DFT results

clean Cu(111), reaction Hf(OtBu)4 → C16H35HfO4* + H* (by C-H scission; Hf(OtBu)4 = tetrakis(tert-butoxo)hafnium), supercell area of 1.48 nm² by r2SCAN+rVV10 -> Bader partial charge on the reacting Cu atom in the transition-state structure 0.17 e, Bader partial charge on the reacting C atom in the transition-state structure -0.18 e, Bader partial charge on the reacting H atom in the transition-state structure -0.12 e